Simulation summary

- PbSnSbCl (Amm2): LDA (remark: without LO-TO splitting) top zone-centre optical mode 145 cm^-1
- CaHgOS (P6₃mc): GW (G0W0 from PBE) theoretical smallest direct gap 1.553 eV